Calculated properties

Compound; Symmetry; Case; Functional; Coherence fraction κC/(κP + κC) at 300 K from r2SCAN BTE calculations with one element's mass modified [%]; r2SCAN BTE 4ph share of heat-carrying phonon scattering at T = 300 K with mass substitution on one element [%]; Phonon mean free path at 50% cumulative lattice thermal conductivity at 300 K (BTE, r2SCAN, one element's mass changed) [nm]; r2SCAN phonon thermal conductivity in the a direction at 300 K from Boltzmann transport theory with one element's mass artificially altered [W/mK]; κl,b (300 K, BTE, r2SCAN, mass substitution on one element) [W/mK]; c-axis lattice thermal conductivity at 300 K from the Boltzmann transport equation in r2SCAN with the atomic mass of one element altered [W/mK]
beryllium hydride (BeH2); I-42d, no. 122; temperature: 300, mass of: H, mass: 4.0; Boltzmann equation in r2SCAN, with H's mass set to 4; 5; 32; 9.2; 9.52; 9.52; 7.46